First-principles data

TiWAl6 in No. 123, vanadium dopant on a W site, 1 in 4 / DFT (PBEsol) / D(E) averaged from about 0.4 eV below to about 0.4 eV above EF: 0.328 states/eV per atom
PtNiSi2 in Pmc21, Co substituting for Ni, 1 in 8 / r2SCAN meta-GGA / D(E) averaged from about 0.4 eV below to about 0.4 eV above EF: 0.245 states/eV per atom
Ag6ZnIn in No. 123, neutral missing In atom (v_In), 32-atom cell / DFT (PBEsol) / D(E) averaged from about 0.4 eV below to about 0.4 eV above EF: 0.294 states/eV per atom
ZrSnS2Se2 in P2/m, P substituting for Se, 12.5% P / optB88-vdW / D(E) averaged from about 0.4 eV below to about 0.4 eV above EF: 0.239 states/eV per atom
TaMoSe4 in No. 187, neutral missing Se atom (v_Se) (next to 3 Mo), 24-atom cell / rev-vdW-DF2 / D(E) averaged from about 0.4 eV below to about 0.4 eV above EF: 0.489 states/eV per atom
La2ScTl9 in No. 164 / DFT-LDA / D(E) averaged from about 0.4 eV below to about 0.4 eV above EF: 0.539 states/eV per atom
VWSi2C4 in No. 156, neutral missing C atom (Va_C) (next to 3 Si and 1 V), 32-atom cell / r2SCAN meta-GGA / D(E) averaged from about 0.4 eV below to about 0.4 eV above EF: 0.440 states/eV per atom
perovskite-type ScRh3B, Ti dopant on a Sc site (Ti_Sc), 12.5% Ti / DFT (PBE) / D(E) averaged from about 0.4 eV below to about 0.4 eV above EF: 0.506 states/eV per atom
TiPtSe4 in No. 164, As dopant on a Se site (As_Se) (next to 3 Ti), 6.25% As / GFN1-xTB (tight binding) (remark: doubtful: it relaxed to a cell whose proportions differ from the given one's by over 8%) / D(E) averaged from about 0.4 eV below to about 0.4 eV above EF: 0.949 states/eV per atom
CaCu5 in No. 191, neutral native Cu interstitial (Cu_i), 36-atom cell / DFT (PBE) / D(E) averaged from about 0.4 eV below to about 0.4 eV above EF: 0.403 states/eV per atom
ZrTiSi4 in No. 38 / DFT-LDA / D(E) averaged from about 0.4 eV below to about 0.4 eV above EF: 0.285 states/eV per atom
K2WBr3Cl3 in No. 42 / WC (remark: doubtful) / D(E) averaged from about 0.4 eV below to about 0.4 eV above EF: 0.746 states/eV per atom
Ta2NbC3 in No. 164, neutral Nb on the Ta site (Nb_Ta), 24-atom cell / DFT (PBEsol) / D(E) averaged from about 0.4 eV below to about 0.4 eV above EF: 0.323 states/eV per atom
C15 SrPt2, neutral missing Sr atom (v_Sr), 24-atom cell / r2SCAN meta-GGA / D(E) averaged from about 0.4 eV below to about 0.4 eV above EF: 0.471 states/eV per atom
Ti2Ta2NbVSi12 in C2 / rSCAN / D(E) averaged from about 0.4 eV below to about 0.4 eV above EF: 0.276 states/eV per atom
TaNbSSe3 in No. 156, neutral missing Ta atom (v_Ta), 24-atom cell / PBE+D3(BJ) / D(E) averaged from about 0.4 eV below to about 0.4 eV above EF: 0.585 states/eV per atom
Ru11Pt in No. 25, Fe dopant on a Ru site (Fe_Ru) (site 1 of 7), 9.09% Fe / r2SCAN meta-GGA / D(E) averaged from about 0.4 eV below to about 0.4 eV above EF: 0.868 states/eV per atom / electron spin polarization in an energy window around EF: 4.32 % / net magnetic moment of the simulation cell (spin only): 2.564 μ_B / largest atomic spin magnetic moment: 2.985 μ_B
WCrN2 in No. 156 / r2SCAN meta-GGA (remark: doubtful) / D(E) averaged from about 0.4 eV below to about 0.4 eV above EF: 0.556 states/eV per atom
PdFe in No. 166, Mn dopant on a Fe site (Mn_Fe), 12.5% Mn / DFT (PBE) / D(E) averaged from about 0.4 eV below to about 0.4 eV above EF: 0.996 states/eV per atom / electron spin polarization in an energy window around EF: -63.96 % / net magnetic moment of the simulation cell (spin only): 26.59 μ_B / largest atomic spin magnetic moment: 3.625 μ_B
TaWMo in No. 107 / r2SCAN+SOC / D(E) averaged from about 0.4 eV below to about 0.4 eV above EF: 0.406 states/eV per atom
S (sulfur) in No. 123 / PBE+D3(BJ) / D(E) averaged from about 0.4 eV below to about 0.4 eV above EF: 0.498 states/eV per atom
InBi (indium bismuthide) in No. 129, Sn dopant on a Bi site (Sn_Bi), 25% Sn / AM05 / D(E) averaged from about 0.4 eV below to about 0.4 eV above EF: 0.446 states/eV per atom
Ag3Cu3Sn2 in No. 25, In dopant on a Sn site (In_Sn) (site 1 of 2), 25% In / PBE+D3 / D(E) averaged from about 0.4 eV below to about 0.4 eV above EF: 0.275 states/eV per atom
Li2AgSn in No. 216 / PW91 / D(E) averaged from about 0.4 eV below to about 0.4 eV above EF: 0.255 states/eV per atom